Computed values

tetragonal sodium aluminum dioxide (space group I-42d) | r2SCAN | volumetric mass density: 2.81 g/cm^3 | ΔE vs. competing phases: 12 meV/atom | cohesive energy (E_coh): 5.39 eV/atom; vs measured: NaAlO2 (orthorhombic, Pna21): density 2.754 g/cm³